Calculated properties

Within HISS, fluorine incorporated in place of oxygen in an amorphous oxide of In, Ga and Zn in the atomic ratio 1:4:1 (at an O site originally bonded to Ga at 1.81 Å, Ga at 1.93 Å, Ga at 1.94 Å) (remark: a learned potential made the glass; not checked against measurements; one site in one model) is found to have a reaction energy of filling the O vacancy (negative if favourable) (from ½F2, charge 0 when empty and +1 when filled, Fermi level at the conduction band minimum) of -4.41 eV and a reaction energy of filling the O vacancy (negative if favourable) (from ½F2, charge +2 when empty and +1 when filled, Fermi level at the conduction band minimum) of -6.07 eV.
the reaction 2 NH2* → NH3* + NH* on Hf/N-terminated HfN(100) was studied in harmonic transition-state theory on r²SCAN+rVV10//rev-vdW-DF2 (remark: the same calculation in rev-vdW-DF2 missed its lab check on barriers; the program warned about an electronic state), where its log10 of the forward rate constant in s⁻¹ (200 °C, per site at unit coverages) equals 2.7, its log10 of the forward rate constant in s⁻¹ (300 °C, per site at unit coverages) equals 5.0 and its log10 of the forward rate constant in s⁻¹ (400 °C, per site at unit coverages) equals 6.5.
Within ωB97X-D3(BJ), gaseous VH3⁺ (quartet, rearranged, cation of: vanadium trihydride) is found to have a harmonic wavenumber (mode 1 of 6 in ascending order) of 391 cm-1, a harmonic wavenumber (mode 2 of 6 in ascending order) of 392 cm-1, a harmonic wavenumber (mode 3 of 6 in ascending order) of 666 cm-1, a harmonic wavenumber (mode 4 of 6 in ascending order) of 1049 cm-1, a harmonic wavenumber (mode 5 of 6 in ascending order) of 1855 cm-1 and a harmonic wavenumber (mode 6 of 6 in ascending order) of 4080 cm-1.
Within HSE06, silver on the indium site (AgIn) in ZnInGaO<sub>4</sub> [R3m, No. 160] (remark: less sure for a partly filled d or f shell; the host's gap may be too narrow) is found to have a transition level above valence band (+1/0) of 0.78 eV, a transition level below conduction band (+1/0) of 2.26 eV, a transition level above valence band (0/-1) of 1.79 eV, a transition level below conduction band (0/-1) of 1.24 eV, a transition level above valence band (-1/-2) of 2.71 eV and a transition level below conduction band (-1/-2) of 0.33 eV.
C on Al's site next to a vacancy of Al in alpha-Al2O3 [R-3c] (charge +2, spin 2, about C1 symmetry, nucleus: O with 4 Al at 1.87 to 2.00 Å, 4.9 Å from the atom with the most spin) was studied in HSE06 (remark: the ground state is unsure), where its principal ¹⁷O hyperfine value (smallest in size) equals -0.90 MHz, its principal ¹⁷O hyperfine value (middle in size) equals -1.15 MHz, its principal ¹⁷O hyperfine value (largest in size) equals -20.0 MHz and its core-polarization part of the isotropic ¹⁷O hyperfine coupling equals 5.27 MHz.
Within optB88-vdW//rev-vdW-DF2, CCHCHCCHC(ads) → CCHCHC(ads) + CHC(ads) on O-covered Rh(111), initial O coverage 6.0 atoms nm⁻² (1.01 nm² cell) (remark: not checked against measurements) is found to have a reaction energy (each species adsorbed separately) of 0.98 eV.
trisilylamine adsorbed on bare Cu(111) (coverage 1.14 per nm², intact) was studied in r²SCAN+rVV10, where its shortest bond from adsorbate Si to surface Cu equals 2.36 Å, its shortest bond from adsorbate N to surface Cu equals 2.34 Å, its shortest bond from adsorbate H to surface Cu equals 1.62 Å, its largest change in Si-H bond length on adsorption equals 0.167 Å and its largest change in Si-N bond length on adsorption equals 0.039 Å.
the aqueous cleavage of the Ge-Si bond of Ge(OH)3-SiH3 (a cluster model of SiGe) by OH⁻ (3 further explicit waters, etchant at 1 mol/L, associative path) was studied in ωB97M-V/SMD//B3LYP-D4 (remark: this method missed its lab check; ωB97M-V's barriers for Ge and SiGe are far above those from measured etch rates), where its Gibbs energy barrier at 25 °C (largest rise from the reactants or any minimum reached first) equals 80.9 kJ/mol, its log10 of the Eyring rate per bond in s⁻¹ (25 °C, 1 mol/L of etchant) equals -1.4 and its log10 of the second-order Eyring rate constant per bond in L mol⁻¹ s⁻¹ (25 °C, dilute limit) equals -1.4.
Within HSE06 on r²SCAN+rVV10 geometries, Ce-substituted polar orthorhombic HfO<sub>2</sub> (12.5% of cation sites) with plane-by-plane dopant filling of adjacent cation planes normal to the Pca2_1 c axis (stress-free, Hf28Ce4O64 cell, uniform polarization reversal through the tetragonal structure) (remark: not checked against measurements) is found to have a switching barrier of 50.4 meV per formula unit.
Within PBE0-D3(BJ)/SMD//B3LYP-D4, the aqueous cleavage of the Hf-O bond of Hf(OH)3-OHf(OH)3 (a cluster model of HfO2) by oxalic acid (3 further explicit waters, etchant at 1 mol/L, a path on which the metal first binds the new group) (remark: this method missed its lab check; the change with temperature is unreliable; rough, as its top isn't a saddle; the metal has fewer neighbors than in many solids, so may react far more easily than its film; the metal may hold too few waters; ωB97M-V's barriers on metals are below measured ones; forms with a further bridge, which can be much lower, were left out) is found to have a log10 of the Eyring rate per bond in s⁻¹ (80 °C, 1 mol/L of etchant) of 4.8.
Within r²SCAN+rVV10, the etch step (*Si)2Si(OH)2 + H2O2(g) → (*Si)Si(OH)3 + *Si(OH) (H2O2 breaking the Si-Si back bond; once the site has reacted with 1 H2O) on Si(100)-(2×1), with one H on each dimer atom (1.18 nm² cell) (remark: not checked against measurements) is found to have a reaction energy (from the separated reactants to the product) of -4.99 eV.
A Ga atom (bonded to 5 O at 1.90 to 2.01 Å) (the higher in coupling of 2 such) in amorphous Ga<sub>2</sub>O<sub>3</sub> (a-Ga<sub>2</sub>O<sub>3</sub>) (defect-free, quenched sample 4) was studied in LAK on r²SCAN geometries (remark: such values missed their lab check; a learned potential made the glass), where its quadrupole coupling C_Q of ⁷¹Ga equals 24.5 MHz.
Within B2GP-PLYP-D3(BJ)//ωB97X-D3(BJ), the gas-phase ion-pair formation e⁻ + c-C4H2F6 → C4H2F5⁺ (SMILES F[C]1CC(F)(F)C1(F)F) + F⁻ + e⁻ (parent molecule: 1,1,2,2,3,3-hexafluorocyclobutane) (remark: not checked against measurements) is found to have a thermochemical threshold energy at 0 K of 10.55 eV.
Within transition-state theory on r²SCAN+rVV10, the reaction Hf(NMe2)4 → C8H23HfN4* + H* (by C-H scission; Hf(NMe2)4 = tetrakis(dimethylamido)hafnium) at a full inhibitor layer of (dimethylamino)trimethylsilane (bound by SiMe3(NMe2) → SiC5H14N* + ½ H2; 2.0 per nm²), less one molecule per cell, on clean Mo(110) (1.54 nm² cell, gas at 10 Pa) (remark: not checked against measurements; assumes that the H is carried off; with estimated vibrations) is found to have a log10 of the net rate per site in s⁻¹, ignoring competing reactions (150 °C) of 4.1, a log10 of the net rate per site in s⁻¹, ignoring competing reactions (250 °C) of 4.1 and a log10 of the net rate per site in s⁻¹, ignoring competing reactions (350 °C) of 4.0.
the unimolecular decomposition MoF<sub>3</sub>⁻ → F + MoF<sub>2</sub>⁻ in vacuum was studied in ωB97M-V//ωB97X-D3(BJ) (remark: not checked against measurements; a ground state's spin is unsure), where its dissociation energy at 0 K equals 5.35 eV.
Within ωB97M-V//ωB97X-D3(BJ), electron-impact dissociative attachment of AlHFCl gas forming AlFCl and H⁻ (remark: not checked against measurements) is found to have a thermochemical threshold energy at 0 K of 2.90 eV.
Within ωB97X-D3(BJ), TS(Si(OCH<sub>3</sub>)<sub>4</sub> + H → Si(OCH<sub>2</sub>)(OCH<sub>3</sub>)<sub>3</sub> + H<sub>2</sub>, gas-phase abstraction) (doublet path) is found to have a magnitude of the imaginary frequency of 1414 cm-1, a total Hirshfeld charge on the first reactant's atoms of 0.04 e and a net spin population on the first reactant's atoms of 0.57.
Within r2SCAN, an In atom (bonded to 5 O; 3.63 Å from the defect) at interstitial H (charge -1; as H on metal; nearest metals Zn at 1.6 Å, Ga at 1.8 Å, Zn at 2.8 Å, Zn at 2.9 Å and Ga at 2.9 Å) in amorphous In-Ga-Zn oxide (In:Ga:Zn = 1:3:2) (remark: such values missed their lab check, which had only other elements; a learned potential made the glass; usually not the lowest form at this charge) is found to have a quadrupole coupling C_Q of ¹¹⁵In of -157 MHz and a field-gradient asymmetry η of 0.61.
Within r²SCAN+rVV10, the reaction CH3* + H* → CH4(g) (recombinative desorption) at an atom of a step's edge and a top atom bonded to it (Si-CH3 and C-H) on otherwise H-passivated 4H-SiC(000-1) surface with bilayer-high steps (2.62 nm² cell) (remark: this method missed its lab check on barriers) is found to have an activation barrier of 3.38 eV and a reverse barrier (from the adsorbed products) of 0.99 eV.
the splitting of a free BHF<sub>2</sub> molecule into neutral BF<sub>2</sub> and H fragments was studied in CCSD(T)//ωB97X-D3(BJ) (remark: not checked against measurements), where its bond dissociation energy at 0 K equals 4.64 eV.
Within r²SCAN+rVV10, wurtzite Al0.67Sc0.33N with Zn on 2.08% of the cation sites and Si on 2.08% of the cation sites (stress-free, one quasi-random Al30Sc16SiZnN48 cell) is found to have a mean Bader charge of Al of 2.49 e, a mean Bader charge of Sc of 1.88 e, a mean Bader charge of Zn of 1.07 e, a mean Bader charge of Si of 3.13 e and a mean Bader charge of N of -2.27 e.
Within r2SCAN, Ru-segregated Cu(001)/TiN(001) coincidence interface (one solute atom per 0.83 nm², matched at 13:9 surface cells, rotated by 33.7°, TiN strained by 1.5% and 1.5%) (remark: not checked against measurements; an idealized interface, with no sites tried inside the TiN) is found to have a free-surface segregation energy from a substitutional site in bulk Cu (negative if bound) (solute on the TiN fracture surface) of 1.88 eV.
Within r²SCAN+rVV10, wurtzite GaN with B on 8.33% of the cation sites ((0001) film at +1% biaxial strain, one quasi-random Ga44B4N48 cell) (remark: this method missed its lab check) is found to have an optical permittivity perpendicular to c of 5.46 and an optical permittivity along c of 5.54.
dissociative electron attachment to gas-phase CCl<sub>3</sub>O yielding COCl<sub>2</sub>⁻ + Cl (parent molecule: trichloromethoxy radical) was studied in ωB97M-V//ωB97X-D3(BJ) (remark: not checked against measurements), where its thermochemical threshold energy at 0 K equals -1.83 eV.